Computed values

Formula  Space group  System  Theory  Remark  Result
α-cristobalite SiO2(101) with 4.9 single silanols per nm²  -  reaction O-TiBr3* + H2O → O-TiBr2(OH)* + HBr (co-reactant's ligand exchange; following O-H* + TiBr4 → O-TiBr3* + HBr; the grafted Ti is bonded to one O of the surface), 1.63 nm² cell  r2SCAN+rVV10  -  new Ti-O bond length in the product 1.77 angstrom; new H-O bond length in the product 0.97 angstrom
bixbyite In₂O₃  Ia3̄, no. 206  (Mo_In–Fᵢ) defect complex, charge +1, spin 1/2, on the In site with 6 O at a mean 2.19 Å, about C1 symmetry, nucleus: In with 6 O at 2.17 to 2.31 Å, 3.75 Å from the atom with the most spin  HSE  the isotropic part lacks core polarization  isotropic hyperfine coupling constant a_iso for ¹¹⁵In 52.3 MHz; ¹¹⁵In anisotropic HF coupling A_aniso (A∥ = A_iso + 2A_aniso) 2.93 MHz
cubic Y2O3  Ia-3  Ca on Y's site next to Ge on Y's site, in its lowest form at each charge  HSE  not checked against measurements  lowest eigenvalue of the elastic dipole tensor in charge state 0 (positive for lattice expansion) -9.1 eV; middle principal value of the elastic dipole tensor Pij at q = 0 (positive = expands the crystal) -7.1 eV; maximum eigenvalue of the elastic dipole tensor Pij for q = 0 (positive = expansive) -3.7 eV
Cl replacing Ti at the N-terminated TiN(111)/C54 TiSi₂(001) coincidence interface  -  1.38 nm² per solute atom, 7:19 coincidence of surface unit cells, 4.2° in-plane rotation, strain in TiN of -3.1% and -3.6%, a-axis shortest and c-axis longest  r²SCAN  this method missed its lab check; an idealized interface, with no sites tried inside the TiN; the fracture surfaces are metastable; a lower, rearranged form isn't counted; may depend strongly on the coverage; the host has moments that may be an artifact; the conductor would break within itself first  Rice-Wang change in work of separation per solute atom, solute on the TiSi₂ fracture surface (negative if embrittling) -4.62 eV; change in work of separation per unit area, solute on the TiSi₂ fracture surface -0.54 J/m^2
shorted capacitor of polar (Pca21) Hf0.5Zr0.5O2 (001) on Ti-ended TiN(111) and under Nb-ended NbN(111)  -  8 cation planes thick, ordered alloy, rock-salt TiN and rock-salt NbN strained to fit the film, abrupt single-domain model, polarization counted from cubic fluorite  r2SCAN+rVV10  not checked against measurements; an electrode reconstructed; electrons in the film probably pin an interface's barrier; such voltages were far off in lab checks, mostly with the wrong sign  built-in bias from the top-minus-bottom electron barrier difference at zero electric displacement 0.04 V
amorphous InGaZnO₄ surface model (OH coverage = 6.9 nm⁻²)  -  band of the bend of OH bonded to Ga and In (the higher in wavenumber of 2 such; one mode per cell) at the reacting site before the step O-H* + Si2Cl6 → O-Si(SiCl3)Cl2* + HCl (SiCl3 = trichlorosilyl), computational cell 1.2 nm² in area  r2SCAN+rVV10  such values missed their lab check in r2SCAN+rVV10; one small patch, and a learned potential made the glass  harmonic normal-mode frequency 947 1/cm; harmonic wavenumber after deuteration (H → D) 714 1/cm
zinc-blende InP  -  (O_P–v_In) defect complex, charge -1, spin 1/2, about Cs symmetry, nucleus: O with 3 In at 2.18 Å, part of the defect, 4.82 Å from the atom with the most spin  DD-PBE0 on HSE06 geometries  -  a_iso(¹⁷O) 0.31 MHz; axial component of the ¹⁷O hyperfine tensor, (A∥ − A_iso)/2 -0.13 MHz; nuclear quadrupole coupling constant of ¹⁷O 7.09 MHz; spin density integrated over the atom's Voronoi cell 0.001 electrons
uncharged 180° domain wall in an SnS-type monolayer of Sn2SSe (Sn and S above, Sn and Se below)  -  started on a row with a lower metal, two walls per 10 cells  DFT-LDA  not checked against measurements; the wall may be at a saddle, and functionals differ widely  σDW (negative if stripe domains are more stable) 9.16 meV/Å; wall width from the steepest gradient between rows 10.9 angstrom; maximum polar displacement between domain walls normalized to the single-domain value 0.92
amorphous indium gallium zinc oxide with an atomic ratio of In:Ga:Zn = 2:1:2  -  O atom (bonded to 2 In and 1 Ga; 3.99 Å from the defect) at an O vacancy holding one H (charge +1; as H on metal; the missing O was bonded to 2 In and 1 Zn; nearest metals In at 2.0 Å, Zn at 2.1 Å, In at 2.1 Å, Zn at 2.9 Å and Ga at 3.6 Å)  LAK on r2SCAN geometries  such values missed their lab check; a learned potential made the glass  ¹⁷O quadrupolar coupling constant C_Q 3.93 MHz
a Ga vacancy near the interface of SiO2 on GaN(1-100)  -  6.3 Å into the GaN from interface 1, at a site bonded to 4 N, Fermi level at the VBM of GaN, against α-Ga  r²SCAN  one site in one model; a broken-symmetry spin state; not checked against measurements  formation energy for a defect charge of +1 7.33 eV
β-Ga₂O₃  -  (C_O–Hᵢ) defect complex, O site, CN = 3 (Ga), d_avg = 1.91 Å, M = 1 μB (q = +2), 0 μB (q = +1), metastable at q = +1  HSE  it has rearranged away from the named sites; one charge is never the lowest (negative U)  (2+/+) double donor level above the valence band 1.96 eV; (2+/+) double donor level below the conduction band 2.25 eV
rhombohedral LaAlO3  R-3c  Sb on Al's site, net spin 1 μB at charge +1 and 0 μB at charge 0  HSE06 + one-dimensional multiphonon theory  one charge is never the lowest (negative U); other routes probably dominate; such values missed their lab check badly, and real capture can be far faster  direct multiphonon-emission cross section for conduction-band electron capture at 300 K, q = +1 2.2e-17 cm²; direct multiphonon-emission cross section for conduction-band electron capture at 150 K, q = +1 5e-17 cm²; direct multiphonon-emission cross section for conduction-band electron capture at 450 K, q = +1 1.3e-17 cm²; direct multiphonon electron capture coefficient at 300 K for the defect in charge state +1 3.4e-10 cm³/s; Ea of the electron capture cross section around 300 K, defect initially in charge state +1 -0.03 eV
Ti₂AlC  P6₃/mmc, no. 194  Ir diffusion via vacancies, substitutional on the Al site, paired with V_Al  PBEsol on r2SCAN geometries  not checked against measurements; activation energies built on it missed their lab check  migration energy in the (001) plane 0.97 eV; energy of the highest solute–vacancy exchange transition state above the lowest-energy solute–vacancy pair 0.51 eV
the reaction MoO2(acac)2(g) + 11/2 O2(g) → Mo(s) + 10 CO(g) + 7 H2O(g)  -  acac: acetylacetonate  ωB97M(2) with measured sublimation enthalpies  the same calculation in ωB97M-V missed its lab check  ΔH_rxn(298 K) -15.36 eV
otherwise clean GaN(10-10)  -  reaction NH3(g) + C2H5* → NH2* + C2H6(g) (exchange with a surface group; the molecule's H atom bonds to the surface group's C atom, and the rest of the molecule stays on the surface) at a surface Ga atom, a neighbouring N bears H, 1.32 nm² cell  RPBE//r2SCAN+rVV10  not checked against measurements  transition-state energy relative to the adsorbed state 1.50 eV; ETS relative to separated reactants 0.51 eV; reverse reaction barrier relative to the adsorbed product state 0.36 eV
In_W substitutional defect in amorphous Ni₅₅W₄₅  -  averaged over the different sites  r²SCAN  not checked against measurements; a learned potential made the glass; only 1 site gave a value; sites were chosen for an easy hop of the host's atom  solute–vacancy binding energy for an adjacent W vacancy (positive = attraction) 0.70 eV